CaLaRh in R-3m, no. 166 was studied in r²SCAN+rVV10, where its worst-axis ρ_0λ equals 68.3 ×10⁻¹⁶ Ω m². Within r2SCAN, Y3ZrN4 in Cmmm, no. 65 is found to have a worst-axis ρ_0λ of 20.6 ×10⁻¹⁶ Ω m². Within r2SCAN, BaCuTe2S4 in I-42m, no. 121 is found to have a worst-axis ρ_0λ of 58.9 ×10⁻¹⁶ Ω m². Within r2SCAN, YNiGa2Al2 in Cmcm, no. 63 is found to have a worst-axis ρ_0λ of 30.9 ×10⁻¹⁶ Ω m².